Computed values

Formula; Functional; Result
γ-sodium ferrite; r2SCAN; "largest altermagnetic splitting 0.17 eV; mean altermagnetic splitting 0.023 eV; lead of the best altermagnetic order over the best other 180.5 meV per magnetic atom"
double perovskite LiBa2IO6; r2SCAN; "density 6.10 g/cm³; energy above competing phases -43 meV/atom; cohesive energy 4.42 eV/atom"